α-cristobalite SiO2(101) slab bearing 4.9 single silanols (≡Si-OH) per square nanometer of surface, band of the O-H stretch of weakly hydrogen-bonded OH bonded to Si (one mode per cell) at the reacting site before the step O-HfBr3* + H2S → O-HfBr2(SH)* + HBr (earlier: HfBr4 binds at O-H and loses Br as HBr), 1.6 nm² per periodic cell / GGA-PBEsol (remark: such values missed their lab check in r2SCAN+rVV10) / harmonic wavenumber 3428 cm-1
ruthenium at the Σ7 (321)[-111] symmetric tilt grain boundary in fcc rhodium, Rh substitutional site, 1.9 Å off the boundary plane, 1 solute/0.81 nm² / r²SCAN (remark: this method missed its lab check) / segregation energy from a substitutional site in bulk Rh (negative if bound) 0.05 eV
zinc-blende GaAs (space group F-43m), S on As's site next to interstitial H, net spin 0 μB at charge +2 and 1 μB at charge +1, in a metastable form at charge +1 / HISS (remark: one charge is never the lowest (negative U); the pair isn't bound at some charges; such values missed their lab check) / emission width at 0 K (electron capture at charge +2) 0.17 eV / emission width at 0 K (hole capture at charge +1) 0.24 eV
monoclinic HfO2 (space group #14), C–Ti defect pair (CO–TiHf), charge +1, spin 1/2, on the O site with 3 Hf at a mean 2.08 Å, about C1 symmetry, nucleus: O with 2 Hf at 2.01 to 2.02 Å and 1 Ti at 2.23 Å, 2.59 Å from the atom with the most spin / r2SCAN on HSE06 geometries (remark: this charge is never the stable one; in a test radical the isotropic part was over 25% off the all-electron value) / isotropic ¹⁷O hyperfine coupling a -13.3 MHz / axial ¹⁷O hyperfine coupling b (A∥ = a + 2b) -6.04 MHz